Computed values

PET-OMat-S (machine-learned potential) gives the point defect Va<sub>Si</sub><sup>×</sup> (site 2 of 2) in monoclinic SnSi<sub>3</sub>C<sub>2</sub>Ge<sub>2</sub> (space group C2, no. 5) (32-site supercell, all Δμ = 0 relative to the elemental phases) a formation enthalpy of 2.67 eV.